Computed values

CMo2 (P-3m1), -0.75% equibiaxial strain in (10-10) by r²SCAN+rVV10 => N(E) within ~0.2 eV of E_F 0.452 states/eV per atom, mean magnitude of the group velocity on the Fermi surface 6.657 10⁵ m/s, strain energy 2.592 meV per atom, average of the two in-plane principal stresses (tension taken as positive) -4.495 GPa